Computed values

Q: What does DFT (PBEsol) give for S→Rh substitution (S in place of Rh) at the Σ3 (111)[1-10] symmetric tilt GB in CsCl-structure RhAl (1 solute atom per 0.61 nm²) (remark: not checked against measurements; a lower, rearranged form isn't counted; the fracture surfaces are metastable)?
A: The Rice-Wang change in the work of separation per solute atom (negative if embrittling) (solute at its most stable site on either fracture surface) is -2.61 eV.

Q: What does DFT (r2SCAN) give for Mn substituting for Ni at the Σ5 (310)[001] symmetric tilt grain boundary in NiAl with the CsCl structure (1 solute atom per 0.78 nm²) (remark: not checked against measurements; the host has moments that may be an artifact)?
A: The Rice-Wang change in the work of separation per solute atom (negative if embrittling) (solute left where the cleavage finds it) is -0.04 eV, the change in the work of separation per area (solute left where the cleavage finds it) is -0.01 J/m² and the free-surface segregation energy from a substitutional site in bulk NiAl (negative if bound) (solute left where the cleavage finds it) is -0.73 eV.

Q: What does DFT (PBEsol) give for sulfur at the coincidence-lattice interface between Cu(111) and the N-terminated (000-1) face of wurtzite-structure AlN (one solute per 0.72 nm² of interface, lattice-matched at 13:9 surface cells with a 13.9° twist, mismatch strain of -2.2% and -2.2% taken up by AlN) (remark: the same calculation in r2SCAN missed its lab check; an idealized interface, with no sites tried inside the AlN; the fracture surfaces are metastable; the conductor would break within itself first)?
A: The Rice-Wang change in the work of separation per solute atom (negative if embrittling) (solute on the Cu fracture surface) is -1.87 eV.

Q: What does RPBE give for Ru segregant at the Ta-terminated Cu(111)/WC-type TaN(0001) coincidence interface (one solute per 0.66 nm² of interface, lattice-matched at 4:3 surface cells with a 30° twist, mismatch strain of -0.6% and -0.6% taken up by TaN) (remark: the same calculation in r2SCAN missed its lab check; an idealized interface, with no sites tried inside the TaN; the conductor would break within itself first)?
A: The Rice-Wang change in the work of separation per solute atom (negative if embrittling) (solute on the TaN fracture surface) is -0.51 eV.

Task: estimate the RPBE result for Ti at the coincidence boundary between Cu (001) and TiN (001) (one solute per 0.83 nm² of interface, lattice-matched at 13:9 surface cells with a 33.7° twist, mismatch strain of 1.5% and 1.5% taken up by TiN) (remark: the same calculation in r2SCAN missed its lab check; an idealized interface, with no sites tried inside the TiN).
Answer: Rice-Wang change in the work of separation per solute atom (negative if embrittling) (solute on the Cu fracture surface) 1.48 eV

Q: What does DFT (r2SCAN) give for the Mo atom at the [1-210]-axis symmetric tilt grain boundary on the (20-21) plane of hcp Ru (1 solute atom per 0.72 nm²) (remark: only its sign was checked against measurements; the host has moments that may be an artifact)?
A: The Rice-Wang change in the work of separation per solute atom (negative if embrittling) (solute left where the cleavage finds it) is 0.14 eV and the change in the work of separation per area (solute left where the cleavage finds it) is 0.03 J/m².

Task: estimate the RPBE result for O at the W Σ3 (111) symmetric tilt GB with [1-10] tilt axis (bcc) (1 solute atom per 0.70 nm²) (remark: only its sign in r2SCAN was checked against measurements).
Answer: Rice-Wang change in the work of separation per solute atom (negative if embrittling) (solute at its most stable site on either fracture surface) -1.45 eV

Q: What does DFT (r2SCAN) give for Re at the Σ17 (530)[001] symmetrical tilt grain boundary in body-centred cubic Mo (1 solute atom per 0.87 nm²) (remark: only its sign was checked against measurements)?
A: The Rice-Wang change in the work of separation per solute atom (negative if embrittling) (solute at its most stable site on either fracture surface) is 0.28 eV and the change in the work of separation per area (solute at its most stable site on either fracture surface) is 0.05 J/m².

Task: estimate the DFT (PBEsol) result for Cl replacing Si at the coincidence-lattice interface between Ti(0001) and Si-terminated CoSi2(111) (one impurity atom per 0.86 nm², near-coincidence match of 7:12 surface cells, in-plane rotation 10.9°, misfit accommodated by straining the titanium -2.2% and -2.2%) (remark: the same calculation in r2SCAN missed its lab check; an idealized interface, with no sites tried inside the Ti; the partner has distorted; the fracture surfaces are metastable; the interface was relaxed in a higher electronic state; the conductor would break within itself first).
Answer: Rice-Wang change in the work of separation per solute atom (negative if embrittling) (solute on the Ti fracture surface) -2.29 eV

Q: What does DFT (PBEsol) give for phosphorus at the coincidence-lattice interface of rhodium (111) with the nitrogen-terminated (111) face of TiN (one solute per 1.00 nm² of interface, lattice-matched at 16:13 surface cells with a 13.9° twist, mismatch strain of -0.4% and -0.4% taken up by TiN) (remark: the same calculation in r2SCAN missed its lab check; an idealized interface, with no sites tried inside the TiN)?
A: The Rice-Wang change in the work of separation per solute atom (negative if embrittling) (solute on the Rh fracture surface) is -1.18 eV.

Q: What does DFT (r2SCAN) give for Ge at the Cu/β-Si3N4 coincidence phase boundary, (111) plane of Cu against (0001) plane of β-Si3N4 (one solute per 0.50 nm² of interface, lattice-matched at 9:1 surface cells with a 0° twist, mismatch strain of -0.3% and -0.3% taken up by Si3N4) (remark: this method missed its lab check; an idealized interface, with no sites tried inside the Si3N4; the conductor would break within itself first; the fracture surfaces are metastable; includes a transfer of charge that parted faces wouldn't have)?
A: The Rice-Wang change in the work of separation per solute atom (negative if embrittling) (solute on the Si3N4 fracture surface) is 0.12 eV and the change in the work of separation per area (solute on the Si3N4 fracture surface) is 0.04 J/m².

Q: What does DFT (PBEsol) give for sulfur substituted for aluminum at the coincidence-site-lattice (CSL) interface of NiAl(110) and Ru(0001) (one impurity atom per 0.93 nm², near-coincidence match of 8:15 surface cells, in-plane rotation 30°, misfit accommodated by straining the ruthenium -0.2% and -2.2%) (remark: the same calculation in r2SCAN missed its lab check; an idealized interface, with no sites tried inside the Ru; the conductor would break within itself first)?
A: The Rice-Wang change in the work of separation per solute atom (negative if embrittling) (solute on the NiAl fracture surface) is -0.74 eV.

Q: What does DFT (r2SCAN) give for nickel at the Σ5 (310)[001] symmetric tilt grain boundary in fcc silver (1 solute atom per 1.07 nm²) (remark: only its sign was checked against measurements)?
A: The Rice-Wang change in the work of separation per solute atom (negative if embrittling) (solute left where the cleavage finds it) is 0.66 eV and the change in the work of separation per area (solute left where the cleavage finds it) is 0.10 J/m².

Task: estimate the DFT (PBEsol) result for interstitial O at the coincidence interface of B20 CoSi(001) with bcc Ta(110) (one impurity atom per 1.15 nm², near-coincidence match of 6:15 surface cells, in-plane rotation 1°, misfit accommodated by straining the tantalum 2.7% and -3.2%) (remark: the same calculation in r2SCAN missed its lab check; an idealized interface, with no sites tried inside the Ta; the interface was relaxed in a higher electronic state; the conductor would break within itself first).
Answer: Rice-Wang change in the work of separation per solute atom (negative if embrittling) (solute on the CoSi fracture surface) 1.14 eV

Task: estimate the DFT (r2SCAN) result for Al substituting for Si at the coincidence interface of C54 TiSi2(001) with Si-terminated 3C-SiC(111) (one solute in every 0.59 nm², 3:7 surface cells coincident, 10.7° twist, SiC lattice strained by 1.6% and 1%, axes ordered from a (shortest) to c (longest)) (remark: this method missed its lab check; an idealized interface, with no sites tried inside the SiC; includes a transfer of charge that parted faces wouldn't have).
Answer: Rice-Wang change in the work of separation per solute atom (negative if embrittling) (solute on the SiC fracture surface) -0.24 eV and change in the work of separation per area (solute on the SiC fracture surface) -0.07 J/m²

Q: What does RPBE give for interstitial N at the (112)[1-10] symmetric tilt grain boundary in C11b WSi2 (one solute atom per 0.82 nm²) (remark: not checked against measurements)?
A: The Rice-Wang change in the work of separation per solute atom (negative if embrittling) (solute at its most stable site on either fracture surface) is -2.07 eV.

Task: estimate the RPBE result for copper substituted for silicon at the Σ11 (113)[1-10] symmetrical tilt grain boundary in fluorite-structured CoSi2 (1 solute atom per 0.94 nm²) (remark: not checked against measurements; the fracture surfaces are metastable).
Answer: Rice-Wang change in the work of separation per solute atom (negative if embrittling) (solute at its most stable site on either fracture surface) -0.28 eV

Task: estimate the DFT (r2SCAN) result for cobalt at the Σ5 (310)[001] symmetric tilt grain boundary in fcc copper (1 solute atom per 0.81 nm²) (remark: only its sign was checked against measurements).
Answer: Rice-Wang change in the work of separation per solute atom (negative if embrittling) (solute at its most stable site on either fracture surface) 0.11 eV and change in the work of separation per area (solute at its most stable site on either fracture surface) 0.02 J/m²

Q: What does RPBE give for C_i at the Σ3 (111)[1-10] STGB in CsCl-type RuAl (1 solute atom per 0.62 nm²) (remark: not checked against measurements; the fracture surfaces are metastable)?
A: The Rice-Wang change in the work of separation per solute atom (negative if embrittling) (solute at its most stable site on either fracture surface) is -2.09 eV.

Q: What does DFT (PBEsol) give for the Σ5 (310)[001] symmetric tilt CSL boundary in L1₂ Al3Sc with Al substituted by Si (1 solute atom per 1.06 nm²) (remark: not checked against measurements)?
A: The Rice-Wang change in the work of separation per solute atom (negative if embrittling) (solute left where the cleavage finds it) is -0.20 eV.

Task: estimate the DFT (PBEsol) result for interstitial C at the coincidence interface of C54 TiSi2(001) with Ru(0001) (0.79 nm² of interface per impurity atom, 1:3 surface cell coincidence, in-plane misorientation 29.9°, Ru slab strained by 2% and 1.4%, a axis shortest and c axis longest) (remark: the same calculation in r2SCAN missed its lab check; an idealized interface, with no sites tried inside the Ru; the conductor would break within itself first).
Answer: Rice-Wang change in the work of separation per solute atom (negative if embrittling) (solute on the Ru fracture surface) -1.32 eV

Q: What does DFT (r2SCAN) give for S substituting for Cu at the coincidence interface of Al-terminated θ-CuAl2(001) with Ti(0001) (one impurity atom per 1.08 nm², near-coincidence match of 3:15 surface cells, in-plane rotation 15°, misfit accommodated by straining the titanium 0.1% and -3.6%) (remark: this method missed its lab check; an idealized interface, with no sites tried inside the Ti; the partner has distorted; the host has moments that may be an artifact; the interface was relaxed in a higher electronic state; the conductor would break within itself first)?
A: The Rice-Wang change in the work of separation per solute atom (negative if embrittling) (solute on the CuAl2 fracture surface) is -0.06 eV and the change in the work of separation per area (solute on the CuAl2 fracture surface) is -0.01 J/m².

Task: estimate the DFT (r2SCAN) result for Mg at the coincidence interface of Al(111) with Ti-terminated TiN(111) (one solute atom per 0.90 nm², matched at 13:12 surface cells, rotated by 16.1°, TiN strained by -1.7% and -1.7%) (remark: this method missed its lab check; an idealized interface, with no sites tried inside the TiN; the fracture surfaces are metastable; the conductor would break within itself first).
Answer: Rice-Wang change in the work of separation per solute atom (negative if embrittling) (solute on the Al fracture surface) -0.77 eV and change in the work of separation per area (solute on the Al fracture surface) -0.14 J/m²

Q: What does RPBE give for interstitial B at the coincidence interface of Si-terminated NiSi2(111) with Ti-terminated TiN(111) (one solute atom per 0.88 nm², matched at 7:12 surface cells, rotated by 10.9°, TiN strained by -2.8% and -2.8%) (remark: the same calculation in r2SCAN missed its lab check; an idealized interface, with no sites tried inside the TiN; the conductor would break within itself first; a host atom has crossed to the other face)?
A: The Rice-Wang change in the work of separation per solute atom (negative if embrittling) (solute on the TiN fracture surface) is -0.45 eV.

Task: estimate the DFT (r2SCAN) result for Cl_Ni at the (101) twin boundary of MnP-type NiSi (1 solute atom per 1.01 nm²) (remark: not checked against measurements; the fracture surfaces are metastable).
Answer: Rice-Wang change in the work of separation per solute atom (negative if embrittling) (solute at its most stable site on either fracture surface) -3.84 eV, change in the work of separation per area (solute at its most stable site on either fracture surface) -0.61 J/m² and free-surface segregation energy from a substitutional site in bulk NiSi (negative if bound) (solute at its most stable site on either fracture surface) -6.74 eV

Task: estimate the DFT (PBEsol) result for interstitial F at the (131) twin grain boundary in C54-phase TiSi2 (Γ = 1/0.73 atoms/nm², orthorhombic axes labelled so that a < b < c) (remark: not checked against measurements).
Answer: Rice-Wang change in the work of separation per solute atom (negative if embrittling) (solute at its most stable site on either fracture surface) -3.63 eV

Task: estimate the DFT (r2SCAN) result for chlorine at the coincidence-lattice interface between Rh(111) and the N-terminated (000-1) face of wurtzite-structure AlN (one solute per 0.75 nm² of interface, lattice-matched at 4:3 surface cells with a 30° twist, mismatch strain of -0.1% and -0.1% taken up by AlN) (remark: this method missed its lab check; an idealized interface, with no sites tried inside the AlN; includes a transfer of charge that parted faces wouldn't have).
Answer: Rice-Wang change in the work of separation per solute atom (negative if embrittling) (solute on the AlN fracture surface) -2.37 eV and change in the work of separation per area (solute on the AlN fracture surface) -0.51 J/m²

Q: What does DFT (PBEsol) give for Si impurity at the Sigma 11 (113) symmetric tilt boundary about [1-10] in fcc Al (1 solute atom per 0.93 nm²) (remark: only its sign in r2SCAN was checked against measurements)?
A: The Rice-Wang change in the work of separation per solute atom (negative if embrittling) (solute left where the cleavage finds it) is -0.15 eV.

Task: estimate the DFT (PBEsol) result for Pd at the coincidence boundary between Mo (001) and TiN (001) (one solute per 0.79 nm² of interface, lattice-matched at 8:9 surface cells with a 45° twist, mismatch strain of -0.7% and -0.7% taken up by TiN) (remark: the same calculation in r2SCAN missed its lab check; an idealized interface, with no sites tried inside the TiN).
Answer: Rice-Wang change in the work of separation per solute atom (negative if embrittling) (solute on the Mo fracture surface) 0.60 eV

Q: What does RPBE give for interstitial C at the coincidence interface of NiAl(110) with O-terminated α-quartz SiO2(0001) (one solute atom per 1.74 nm², matched at 15:8 surface cells, rotated by 30°, SiO2 strained by 2.9% and 0.8%) (remark: the same calculation in r2SCAN missed its lab check; an idealized interface, with no sites tried inside the SiO2; the partner has distorted; the conductor would break within itself first; the fracture surfaces are metastable; the bare oxygen-rich face may have a lower form)?
A: The Rice-Wang change in the work of separation per solute atom (negative if embrittling) (solute on the NiAl fracture surface) is -0.30 eV.

Q: What does DFT (r2SCAN) give for the interfacial H interstitial in the coincidence cell of tetragonal WSi2(110) on Ta-terminated WC-type TaN(0001) (one solute per 0.71 nm² of interface, lattice-matched at 4:9 surface cells with a 0.2° twist, mismatch strain of 3.1% and 2.3% taken up by TaN) (remark: this method missed its lab check; an idealized interface, with no sites tried inside the TaN; the host has moments that may be an artifact; the conductor would break within itself first)?
A: The Rice-Wang change in the work of separation per solute atom (negative if embrittling) (solute on the TaN fracture surface) is -1.56 eV and the change in the work of separation per area (solute on the TaN fracture surface) is -0.35 J/m².

Q: What does DFT (r2SCAN) give for Co-segregated Cu(111)/3C-SiC(-1-1-1) coincidence interface, C-terminated (one solute per 0.72 nm² of interface, lattice-matched at 13:9 surface cells with a 13.9° twist, mismatch strain of -1.4% and -1.4% taken up by SiC) (remark: this method missed its lab check; an idealized interface, with no sites tried inside the SiC; may not be fully relaxed; includes a transfer of charge that parted faces wouldn't have)?
A: The Rice-Wang change in the work of separation per solute atom (negative if embrittling) (solute on the SiC fracture surface) is -0.07 eV and the change in the work of separation per area (solute on the SiC fracture surface) is -0.02 J/m².